Calculated properties

[r2SCAN] CeDyHo2N4 in P2/m: energy of formation = -1.93 eV per atom
[HSE06] WTe3 in P21/c, #14: calculated band gap = 0.20 eV